Computed values

According to r²SCAN, orthorhombic Al2CuAgSe4 in Amm2 has a Debye temperature from elastic constants of 248.5 K. At the r²SCAN+D3(BJ) level, a Ge_{In} center (site 2 of 2) in monoclinic Al3In2BAs6 in Cm (substituted fraction x = 1/6) shows a calculated largest eigenvalue gap in the neighborhood of the Fermi level of 0.695 eV and a calculated occupied-unoccupied gap of 0.000 eV. According to HSE06, a Hf_{Sb} center in trigonal NiBa3Sb2O9 in P-3m1 (substituted fraction x = 1/4) has a calculated largest eigenvalue gap in the neighborhood of the Fermi level of 1.909 eV, a calculated occupied-unoccupied gap of 0.000 eV, a total spin magnetic moment of the cell of 3 μ_B and a largest local spin magnetic moment μ_spin of 1.727 μ_B. At the vdW-DF2 level, a Sb_{Pd} center in cubic In7Pd3 in Im-3m (substituted fraction x = 1/12) shows a density of states within about 0.4 eV of the Fermi energy of 0.406 states/eV per atom. According to PBEsol, a (101)-oriented tetragonal Sn2CuLi2 surface in I4_1/amd (d_slab = 8.6 Å) has a work function of 3.72 eV. According to PET-OMat-S (machine-learned potential), the (010) surface of Rb2MgZn2Se4 in C2/m (8.0 Å film) has a surface energy σ of 0.36 J m-2. At the LDA level, a (0001) film of La (thickness ≈ 15 Å) shows a density of states within about 0.2 eV of the Fermi energy of 2.464 states/eV per atom. According to HSE06, a (100)-oriented tetragonal MoSc2Si2 surface in P4/mbm (d_slab = 10.0 Å) has a work function of 3.68 eV.